Task: estimate the optPBE-vdW result for NiSn2 in Fm-3m.
Answer: theoretical energy gap 0.0 eV

Task: estimate the DFT (LDA) result for Sn3Si7 in I-4m2 (-1% equibiaxial strain in (001)).
Answer: cell volume per atom 23 A^3/atom

Task: estimate the rSCAN result for MgYCu4 in F-43m.
Answer: formation energy -0.2 eV/atom

Q: What does hybrid DFT (HSE06) give for Sn4Ge2SeS5 in Cm (remark: doubtful: it includes the strain energy of another functional's geometry)?
A: The Sn2GeSe3–Sn2GeS3 mixing energy (P3m1 endmembers as reference) is 1.956 meV per atom.

Task: estimate the hybrid DFT (HSE06) result for Nb6Mo4CoRu in I4/mmm.
Answer: density of electronic states g(E) within roughly 0.4 eV on either side of the Fermi level 0.574 states/eV per atom, near-EF spin polarization 10.81 %, highest spin moment of any atom 1.881 μB and Nb3Mo2Co–Nb3Mo2Ru mixing energy (P4/mmm endmembers as reference) -84.78 meV per atom

Task: estimate the DFT (LDA) result for Rb2Ga2SiGe in P-6m2 ((0001) plane strained biaxially by +3%, remaining dimensions unchanged) (remark: without LO-TO splitting).
Answer: top zone-centre optical mode 311 cm^-1

Q: What does DFT (PBEsol) give for WRh2Al3 in P4/mmm?
A: The cell volume per atom is 14 A^3/atom.

Q: What does r2SCAN+D3(BJ)-ATM give for KP3 in I4/mcm?
A: The εs is 8.